| compound | method | remark | n-type Schottky barrier [eV] | p-type Schottky barrier [eV] |
|---|---|---|---|---|
| ScIr<sub>2</sub>/c-BN(001) Schottky contact | r2SCAN with HSE06 band edges | this method failed its lab check | 3.89 | 1.89 |
| Hf<sub>5</sub>Si<sub>3</sub>/6H-SiC(000-1) Schottky contact | r2SCAN with HSE06 band edges | this method failed its lab check | 0.61 | 2.30 |